DFT results

We ran r2SCAN+U on rhombohedral Bi2FeInO6 in R3, No. 146 and found that its elastic modulus c11 is 197 GPa, its elastic modulus c12 is 120 GPa, its elastic modulus c13 is 45.9 GPa, its elastic modulus c33 is 131 GPa, its elastic modulus c44 is 35.0 GPa and its elastic modulus c14 is 18.5 GPa.
When orthorhombic FeRu6Al5 in Cmmm, No. 65 is calculated with r2SCAN meta-GGA, the elastic modulus c44 is 144 GPa, the elastic modulus c55 is 146 GPa and the elastic modulus c66 is 101 GPa.
When monoclinic Hf2Mn3Si in C2/m, No. 12 is calculated with r2SCAN meta-GGA, the elastic modulus c44 is 104 GPa, the elastic modulus c55 is 96.1 GPa, the elastic modulus c66 is 103 GPa, the elastic modulus c15 is -7.6 GPa, the elastic modulus c25 is 1.4 GPa and the elastic modulus c35 is 1.5 GPa.
We ran r2SCAN+rVV10 on triclinic AuTeCl7 in P-1, No. 2 and found that its elastic modulus c24 is 1.1 GPa, its elastic modulus c25 is -1.6 GPa, its elastic modulus c26 is -1.8 GPa, its elastic modulus c34 is -3.3 GPa, its elastic modulus c35 is 1.1 GPa and its elastic modulus c36 is 0.7 GPa.